When palladium(II) selenate (space group #15) is calculated with HSE06, the calculated VBM–CBM gap is 3.3 eV.
We ran HSEsol on YCuIn (space group C2/m) and found that its calculated VBM–CBM gap is 0.0 eV.
When AuBiO2 (space group #12) is calculated with HSE06, the calculated VBM–CBM gap is 2.1 eV.
When HfPdPb (space group F-43m) is calculated with rSCAN, the calculated VBM–CBM gap is 0.4 eV.
When RhNiCuAl3 (space group P4mm) is calculated with WC+SOC, the calculated VBM–CBM gap is 0.0 eV.
When InAgSn8 (space group #21) (at the lattice parameters of AgAuSn8) is calculated with HISS, the calculated VBM–CBM gap is 0.0 eV.
When SrCdS2O8 (space group #148) is calculated with RS-DDH, the calculated VBM–CBM gap is 8.2 eV.
When ordered Si0.5Ge0.5O2 (space group #20) is calculated with HSE06, the calculated VBM–CBM gap is 6.3 eV.
When In2B2PSb3 (space group P3m1) is calculated with HSE06, the calculated VBM–CBM gap is 0.0 eV.
When Fe2Ga3 (space group P-3m1) is calculated with PBEsol, the calculated VBM–CBM gap is 0.0 eV.
We ran r²SCAN+D3(BJ) on LiO8 (space group #8) (sheared by +1.5% between the [010] and [100] axes) and found that its calculated VBM–CBM gap is 0.0 eV.
When CuH2N (space group P-421m) is calculated with HSEsol, the calculated VBM–CBM gap is 1.5 eV.